DFT results

Formula	Symmetry	System	Theory	Remark	Result
cubic Mg₃Te₂Cl₂	I2₁3	-	r²SCAN	-	volume 25.4 Å³/atom
tetragonal Cd₂Cu	P4/mmm	-	PBEsol	without LO-TO splitting	top optical phonon 168 cm-1
Mo4Rh3Pt	Cmm2	-	HSE06	-	density of states within about 0.2 eV of the Fermi level 0.449 states/eV per atom
monoclinic ZrSnS₄	Cm	-	rVV10	-	volume 23.5 Å³/atom
orthorhombic NbTi₃C₄	Cmmm	-	LDA+SOC	-	density of states within about 0.2 eV of the Fermi level 0.263 states/eV per atom
orthorhombic AgInSb	Ima2	-	r²SCAN	-	volume 23.7 Å³/atom
trigonal MoRuIrO₆	P3m1	-	HSE06	-	volume 9.5 Å³/atom
tetragonal LaScCo₄Ni₂C₂	I4/mmm	-	r2SCAN+rVV10	-	volume 11.8 Å³/atom
rhombohedral Cd₂Fe₃Si	R-3m	+2.4% biaxial strain in the (0001) plane	r²SCAN	-	lattice constant a 5.306 Å; lattice constant c 11.23 Å; density 7.652 g/cm³; mean distance to the nearest neighbour 2.538 Å; shortest distance from Fe to its first shell of neighbours 2.418 Å; longest distance from Fe to its first shell of neighbours 2.994 Å
orthorhombic MnO	Cmc2₁	-	TASK	-	net moment 0.00 μB/atom
orthorhombic Ga₂AlBP₄	Amm2	-1.5% uniaxial strain along [010]	HSE06	-	calculated smallest direct gap 1.761 eV
tetragonal KAg₂SbSe₄	I-42m	+0.5% biaxial strain in the (100) plane	optB88-vdW	-	calculated band gap 0.00 eV